DFT results

- single adsorbed Ru atom at a B step on Ru(0001) with a triangular microfacet and an ordered W in every third edge site: transition-state theory on PBEsol (remark: the same calculation in r2SCAN+rVV10 missed its lab check on barriers; the added element's arrangement is assumed) rate per path of hopping on the terrace (25 °C) 0.87 s⁻¹, rate per path of hopping on the terrace (100 °C) 300 s⁻¹, rate per path of hopping on the terrace (250 °C) 240000 s⁻¹, rate per path of hopping on the terrace (400 °C) 9.5e+06 s⁻¹
- Ag (Fm-3m), free-standing 3.08 nm thick (100) film, 15 atomic layers, 300 K, current along [011]: PBEsol on rescaled r2SCAN geometries (remark: not checked against measurements) ballistic conductance per width 35.5 G₀/nm, ballistic conductance per cross-sectional area 0.905 ×10¹⁵ S/m², ratio to the bulk's ballistic conductance per area 0.978, ratio to the bulk's conductivity (at the same constant relaxation time) 0.940
- the gas-phase silylation Ta((CH3)3CN)(N(CH3)2)3 + SiH4 → Ta((CH3)3CN)(N(CH3)2)2(SiH3) + HN(CH3)2: ωB97X-D3(BJ) Ta-N distance (reacting bond in the first reactant) 2.00 Å, Ta-N Mayer bond order (reacting bond in the first reactant) 1.06, Hirshfeld charge on the Ta in the first reactant 0.67 e, H-Si distance (reacting bond in the second reactant) 1.48 Å, H-Si Mayer bond order (reacting bond in the second reactant) 0.96
- tetragonal (P42/nmc) Hf0.5Zr0.5O2 with Ce on 37.5% of the cation sites, stress-free, one quasi-random Ce12Hf10Zr10O64 cell: DFT (r2SCAN) (remark: not checked against measurements; the tetragonal cell is distorted, and is tetragonal only on average) mean optical permittivity 5.69
- TaC (Fm-3m), coherent twin boundary through the cations on (111): DFT (r2SCAN) (remark: rough) expansion normal to the fault 0.06 Å
- the reaction RhCl(PF3)2* + Si* → Rh(PF3)2* + SiCl* on Si-terminated MnP-type RhSi(011) (axes b < a < c): r2SCAN+rVV10//rev-vdW-DF2 (remark: the same calculation in rev-vdW-DF2 missed its lab check; a lower minimum lies just before the saddle) activation barrier from the separately adsorbed reactants 0.47 eV
- wurtzite AlN (P63mc), Be on Al's site, in its lowest form at each charge: hybrid DFT (HSE06) (remark: not checked against measurements) transition level above the valence band top at a hydrostatic volume change of -1.5% (0/-1) 0.949 eV, transition level above the valence band top at a hydrostatic volume change of +1.5% (0/-1) 1.034 eV, transition level above the valence band top at -2% biaxial strain in the (001) plane (0/-1) 1.139 eV, transition level above the valence band top at +2% biaxial strain in the (001) plane (0/-1) 0.814 eV, transition level above the valence band top at -1% strain under uniaxial stress along [100] (0/-1) 1.024 eV, transition level above the valence band top at +1% strain under uniaxial stress along [100] (0/-1) 0.959 eV
- ZrO<sub>2</sub>:Sn (Pca2₁, Sn on 6.25% of cation sites), unstressed, disorder represented by a single Zr<sub>30</sub>Sn<sub>2</sub>O<sub>64</sub> quasirandom cell: hybrid DFT (HSE06) (remark: not checked against measurements) Hill bulk modulus 179 GPa, Hill shear modulus 102 GPa
- C<sub>3</sub>H<sub>4</sub>N<sub>2</sub> binding to [Ru(H<sub>2</sub>O)<sub>6</sub>]²⁺ in water (giving [Ru(C<sub>3</sub>H<sub>4</sub>N<sub>2</sub>)(H<sub>2</sub>O)<sub>5</sub>]²⁺ + H<sub>2</sub>O), ligand, in any protonation state: pyrazole: ωB97M-V/SMD//B3LYP-D4 with 12 explicit outer waters plus a DLPNO-CCSD(T) correction found without them (remark: the same calculation in ωB97M-V/SMD missed its lab check; the method's mean absolute error on like measurements is 2.3 log units; a structure keeps a stray imaginary mode) log10 of the binding constant at 25 °C 9.7
- free-standing (111) slab of polar orthorhombic (Pca21) HfO<sub>2</sub> with 3 cation layers, without surface passivation, polar axis along [001]: r2SCAN+rVV10 (remark: not checked against measurements; the k-mesh can miss a band edge) electron affinity (from the bulk band edge, polarization's positive face) 1.85 eV, electron affinity (from the bulk band edge, polarization's negative face) 3.03 eV
- GaAs (space group F-43m) doped with Be to 1.4×10²¹ cm⁻³ (6.25% substitution of Ga), periodic dopants in the neutral charge state, lattice vectors of the r2SCAN-relaxed undoped host, spin-orbit effects omitted: LAK on r2SCAN geometries (remark: not checked against measurements) dopant scattering potential for holes (rms matrix element times cell volume, between states 0.78 Å⁻¹ apart and 0.29 eV from the band edge) 14 eV Å³
- gaseous InMe3(NHMe2), name: (dimethylamine)trimethylindium: ωB97X-D3(BJ) Hirshfeld charge on the In atom 0.47 e, Hirshfeld charge on each methyl ligand -0.24 e, Hirshfeld charge on the dimethylamine ligand 0.25 e
- amorphous indium gallium zinc oxide with an atomic ratio of In:Ga:Zn = 1:3:2, H atom (neighbours Ga at 1.69 Å (which has 3 O), Ga at 1.77 Å (3 O); nearest O at 2.50 and 2.57 Å) at an O vacancy holding one H (charge +1; as H on metal; the missing O was bonded to 3 Ga; nearest metals Ga at 1.7 Å, Ga at 1.9 Å, Ga at 2.0 Å, Zn at 3.5 Å and Zn at 3.5 Å): LAK on r2SCAN geometries (remark: such values missed their lab check, which had only other elements; a learned potential made the glass) quadrupole coupling C_Q of ²H 0.072 MHz, field-gradient asymmetry η 0.20
- gaseous HfCp(OH)3⁻, doublet, anion of: (cyclopentadienyl)trihydroxohafnium: ωB97X-D3(BJ) (remark: the ion is at best metastable) shortest Hf-C distance (center to ligand) 2.545 Å, longest Hf-C distance (center to ligand) 2.627 Å, shortest Hf-O distance (center to ligand) 2.049 Å, longest Hf-O distance (center to ligand) 2.085 Å, smallest Cp-Hf-O angle 100 degrees, largest Cp-Hf-O angle 169 degrees
- IrAl (Pm-3m), free-standing 0.64 nm thick (110) film, 3 atomic layers, with 7.9 O atoms/nm² adsorbed in an ordered layer on the top face, 300 K, current along [001]: PBEsol + non-self-consistent spin-orbit coupling on rescaled r2SCAN geometries (remark: not checked against measurements) ballistic conductance per width 7.20 G₀/nm, ballistic conductance per cross-sectional area 0.880 ×10¹⁵ S/m², ratio to the bulk's ballistic conductance per area 2.70, ratio to the bulk's conductivity (at the same constant relaxation time) 2.28, ratio to the clean film's ballistic conductance (along the same crystal direction) 0.842
- unsupported (101) nanosheet comprising 5 cationic layers of t-Hf<sub>0.5</sub>Zr<sub>0.5</sub>O<sub>2</sub> (P42/nmc), alternating Hf/Zr planes, NH replacing O at a coverage of 4 per 45 Å² per side, indexed to a 3.6 × 3.6 × 5.2 Å cell: r2SCAN+rVV10 (remark: not checked against measurements) polar displacement of the cations relative to the anions in the film's middle (in-plane magnitude) 0.036 Å, polar displacement of the cations relative to the anions in the film's middle (out-of-plane magnitude) 0.002 Å
- amorphous SiO<sub>2</sub> with a surface OH density of 4.1 nm⁻², band of the bend of OH bonded to Si (mixed with the Si-O stretch of OH bonded to Si; motion of the slab's own bonds; the lower in wavenumber of 2 such; one mode per cell) at the reacting site before the step O-H* + Si(nPr)Cl3 → O-Si(nPr)Cl2* + HCl, cell area 1.5 nm²: rev-vdW-DF2 (remark: such values missed their lab check in r2SCAN+rVV10; one small patch, and a learned potential made the glass; less sure, as it couples to atoms that were held) harmonic wavenumber 817 cm-1
- Si<sub>0.5</sub>Ge<sub>0.5</sub>(100)-(2×1) surface, each dimer atom capped by one H, etch step H(g) → H (on its neighbour Si), with the surface's Si-Si parted (the first reaction of H• near the Ge-Si dimer bond of (*Ge)2(*SiH)GeH), 1.22 nm² surface cell: r2SCAN+rVV10 (remark: one random arrangement of the alloy) length of the new Si-H bond in the product 1.50 Å
- Ag in place of one Si atom 1.5 Å below the Si-terminated CoSi2(111) surface, Ag relaxes off the site: rev-vdW-DF2 (remark: this method missed its lab check on pure metals; the thin clean slab is slightly more stable with its upper planes slid) substitution energy (Ag taken from solid Ag, Si returned to solid Si) 1.56 eV, segregation energy (from the like site 6.1 Å deep, negative if this site is favored) -0.59 eV
- intermetallic RhZn (Pm-3m), single-crystalline, specularity parameter p = 0, average over crystal orientations: PBEsol + a Boltzmann size-effect model (remark: not checked against measurements; its bulk resistivity comes from a calculation that missed its lab check) square-wire resistivity at 295 K (5 nm wide) 19.2 μΩ cm, square-wire resistivity at 295 K (10 nm wide) 12.1 μΩ cm, square-wire resistivity at 295 K (20 nm wide) 8.50 μΩ cm, square-wire resistivity at 295 K (50 nm wide) 6.34 μΩ cm
- aqueous [Ta(C<sub>6</sub>H<sub>4</sub>O<sub>2</sub>)(OH)<sub>3</sub>(H<sub>2</sub>O)] complex, distorted octahedral, singlet, ligand bound by 2 phenolic O; ligand, in any protonation state: catecholate: ωB97M-V/SMD//B3LYP-D4 with no outer waters lowest Wiberg bond order from Ta to the ligand's phenolic O 0.65, highest Wiberg bond order from Ta to the ligand's phenolic O 0.70, lowest Wiberg bond order from Ta to hydroxide 0.91, highest Wiberg bond order from Ta to hydroxide 0.93, Wiberg bond order from Ta to water 0.28
- SiI<sub>3</sub>N(C(CH<sub>3</sub>)(NCH(CH<sub>3</sub>)<sub>2</sub>))(CH(CH<sub>3</sub>)<sub>2</sub>)* → iPr-amd* + SiI<sub>3</sub>* on the Co/Si-terminated CoSi(100) surface, iPr-amd: N,N'-diisopropylacetamidinate: harmonic transition-state theory on optB88-vdW//rev-vdW-DF2 (remark: the same calculation in rev-vdW-DF2 missed its lab check on barriers; an adsorbate has partly split; a lower, chelated state may have been missed; only an estimate, as no saddle converged) log10 of the forward rate constant in s⁻¹ (200 °C) -5.9, log10 of the forward rate constant in s⁻¹ (300 °C) -2.6, log10 of the forward rate constant in s⁻¹ (400 °C) -0.2
- bare TiN(100) slab, reaction InMe3 → InMe2* + Me* (InMe3 = trimethylindium), 1.16 nm² surface unit cell, gas-phase pressure of 10 Pa: transition-state theory on rev-vdW-DF2//r2SCAN+rVV10 (remark: this method missed its lab check on sticking probabilities; a structure isn't fully relaxed; the product can fall back, so it assumes a further step that takes 1 s) log10 of the net rate per site in s⁻¹, ignoring competing reactions (150 °C) -5.0, log10 of the net rate per site in s⁻¹, ignoring competing reactions (250 °C) -6.8, log10 of the net rate per site in s⁻¹, ignoring competing reactions (350 °C) -8.0, log10 of the net rate per site in s⁻¹, ignoring competing reactions (450 °C) -8.8
- the gas-phase dissociation PdH(acac)⁻ → Pd(acac) + H⁻, acac: acetylacetonato: ωB97M-V//ωB97X-D3(BJ) (remark: not checked against measurements) dissociation energy at 0 K 3.11 eV